V_O with added S near the a-HfO₂/a-InGaZn₄O₇ interface, distance from interface 1 into the amorphous InGaZn₄O₇: 0.6 Å by HSE06 hybrid DFT (remark: one site in one model; shallow levels aren't counted; the passivant doesn't stay bonded at the defect; includes a wider rearrangement of the stack; a more oxidized form may be more stable; a charge that is stable in HSE06 wasn't tried in r2SCAN) → energetically favored charge state with the Fermi level at the top of the valence band of amorphous InGaZn₄O₇ 6 e